Computed values

tetragonal V5RhPt4 [P4/mmm, no. 123], (110) surface plane, 7.6 Å thick layer by AM05 → electron work function 4.4 eV
monoclinic Nb8V2Mo [C2/m, no. 12], (001) surface plane, 10.6 Å thick layer by r2SCAN+D3(BJ) → electron work function 3.8 eV
trigonal Al4PAsSb2 [P3m1, no. 156], (11-20) surface plane, 10.3 Å thick layer by EV93 → computed minimum direct energy gap 1.414 eV
MoIr2Co [I4/mmm], (100) surface, 3.8 Å film by GGA-PBEsol → electron work function 5.0 eV
monoclinic GaAl5As5Sb [Pm, no. 6], substitutional Sn on the As site (SnAs) (site 5 of 5), 1 out of 20 by PET-OMat-S (machine-learned potential) → substitution energy E_sub 1.9 eV
TlGeSbBr6 [P312], (11-20) surface, 7.1 Å film by N12 (remark: doubtful: it includes the strain energy of another functional's geometry) → surface energy 0.0 J/m2
orthorhombic Sr2Au3AgAl4 [C222, no. 21], substitutional Zn on the Al site (ZnAl) (site 3 of 3), 1 out of 12 by HSE → DOS near E_F (about ±0.4 eV) 0.409 states/eV per atom
trigonal InAl3As2Sb2 [P3m1, no. 156], (11-20) surface plane, 6.4 Å thick layer by HSE03 → VBM depth below vacuum 5.3 eV